Computed values

## amorphous Si84Zr16 oxynitride with 50% N
r2SCAN with HSE06's shift results
remark: a learned potential made the glass
calculated E_Tauc: 3.94 eV
real part of the refractive index at 633 nm: 1.904

## amorphous Ta50Ti40Bi10 oxide
r²SCAN results
remark: a learned potential made the glass
static dielectric constant ε_0: 23.1